First-principles data

At the DFT-PBEsol level, tetragonal BSi2P (No. 122) shows an elastic Debye temperature of 793.9 K.
At the DFT-PBEsol level, a Rh atom occupying a Nb lattice site (Rh_{Nb}) in C15 NbCo2 (on 1 of 8 sublattice sites) shows a density of states within about 0.4 eV of the Fermi level of 1.464 states/eV per atom, a spin polarisation near the Fermi level of -7.82 %, a net spin moment of the cell of 4.137 μB and a largest spin moment on one atom of 0.300 μB.
At the DFT-PBEsol level, a Co atom occupying a Fe lattice site (Co_{Fe}) in tetragonal Hf2FeIn (No. 123) (25% Co substitution) shows a lattice constant a of 3.021 Å, a lattice constant c of 7.923 Å, a mean distance from the doped site to its 8 nearest neighbours of 2.679 Å and a change in volume per atom of 0.176 %.
According to HSEsol, the (100) surface of SrMnPdAs2 (I-4m2) (8.3 Å film) has a magnetic moment of 0.76 μB/atom.
At the r²SCAN+D3(BJ)-ATM level, a (110) slab of beta-barium hexafluorozirconate (15.8 Å slab) shows a calculated smallest direct gap of 6.893 eV.
At the r²SCAN+D3(BJ) level, an atomically thin sheet of monoclinic ordered HfS1.6Se0.4 (No. 12) (number of layers: 1) shows an ionization potential of 6.42 eV.
At the HSE12 level, a (001) slab of orthorhombic Ti2Pt3 (No. 63) (9.2 Å slab) (remark: doubtful: it includes the strain energy of another functional's geometry) shows a surface energy of 1.76 J/m2.
At the hybrid DFT (HSE06) level, a (110) slab of tetragonal TiV4Pt5 (No. 123) (7.6 Å slab) shows a calculated band gap of 0.00 eV.
According to DFT-PBEsol, a thin (100)-oriented layer of Sr2Pd2Ga (film thickness ~10 Å, plane indexed on the ordered lattice) has a calculated band gap of 0.00 eV.
According to DFT (r2SCAN), a neutral vacant Ga site (Va_{Ga}) (site 3 of 3) in trigonal Ga6PAs5 (No. 157) (36-atom supercell) has a mean outward shift of the defect site's first shell of neighbours of -0.154 Å and a largest shift of a host atom of 0.257 Å.
At the r²SCAN+rVV10 level, a Fe atom occupying a Ni lattice site (Fe_{Ni}) in tetragonal MgNi2P2 (No. 139) (on 1 of 10 sublattice sites) shows a density of states within about 0.4 eV of the Fermi level of 0.441 states/eV per atom.
According to DFT (r2SCAN), a neutral vacant Mg site (Va_{Mg}) (site 2 of 3) in monoclinic Mg5Ag5Zn2 (No. 12) (36-atom supercell) has a mean outward shift of the defect site's first shell of neighbours of -0.094 Å and a largest shift of a host atom of 0.496 Å.
At the PET-OMat-S (machine-learned potential) level, Ir4Co8NiPt (C2) shows a transverse speed of sound in a polycrystal of 2.828 km/s and an elastic Debye temperature of 402.8 K.
According to DFT (r2SCAN), a (100) slab of tetragonal V8N (No. 136) (17.2 Å slab) has a surface energy of 2.93 J/m2.
At the MS-PBEl level, a W atom occupying an In lattice site (W_{In}) (site 2 of 2) in γ-indium monoselenide (on 1 of 14 sublattice sites) (remark: doubtful: the moment doesn't fit the electron count, so bands are partly filled on this k-mesh) shows a net spin moment of the cell of 1.251 μB and a largest spin moment on one atom of 0.876 μB.
According to DFT-PBEsol, a (111) slab of cubic Mn2Rh6B (No. 225) (8.9 Å slab) has a magnetic moment of 0.84 μB/atom.
According to DFT-PBEsol, a neutral vacant Sn site (Va_{Sn}) (site 2 of 2) in a sheet of ordered Sn0.5Ge0.5Se (32-atom supercell) (remark: doubtful) has a work function of 4.75 eV.
At the hybrid DFT (HSE06) level, BaMgAu2Al2 (P-3m1) shows a calculated band gap of 0.00 eV.
According to TPSSh, a Zr atom occupying a Mg lattice site (Zr_{Mg}) in tetragonal MgC2 (magnesium acetylide) (No. 136) (on 1 of 16 sublattice sites) has a calculated widest gap near the Fermi level of 2.319 eV and a calculated gap between filled and empty levels of 0.655 eV.
According to HSE03, a thin (010)-oriented layer of FePd5 (with a thickness of about 11 Å) has a magnetic moment of 0.90 μB/atom.
At the DFT (r2SCAN) level, monoclinic Ta5Ti3C8 (No. 12) shows a lattice constant a of 6.245 Å, a lattice constant b of 12.50 Å and a lattice constant c of 5.406 Å.
According to PBEsol+D3(BJ), a (11-20) slab of rhombohedral ordered Ga0.75Al0.25P0.75Sb0.25 (No. 160) (4.0 Å slab) has an ionization potential of 5.41 eV.
At the SOGGA11-X level, monoclinic Cd2Hg4S3Se3 (No. 8) shows a calculated band gap of 2.12 eV.
According to DFT (r2SCAN), tetragonal TiPt2Cu (No. 139) has a density of states within about 0.4 eV of the Fermi level of 0.397 states/eV per atom.